Calculated properties

According to LDA, monoclinic Mn2Cu3 (space group C2/m, monoclinic) (+1% biaxial strain in the (001) plane) has an electronic density of states near the Fermi level (within about 0.2 eV) of 0.795 states/eV per atom, a spin polarization near the Fermi level of -17.82 % and a largest local spin magnetic moment μ_spin of 2.988 μB.